Simulation summary

1. clean (111) surface of copper, surface Cu atom (bonded to 9 Cu, and to Si of the adsorbate; 0.1 Å above the adsorbate-free surface's top heavy atom; one of 2 alike) beside the adsorbed product of the step SiMe3(NMe2) → SiMe3* + NMe2*, surface coverage 1.14 nm⁻²: PBEsol ΔSCF on r2SCAN+rVV10 geometries (remark: its lab check passed, but had no case like this; the product may have lower forms) EB(Cu 2p3/2) (EF = 0, calibrated to one experimental line) 932.70 eV, Cu 2p3/2 binding energy shift relative to the substrate peak -0.11 eV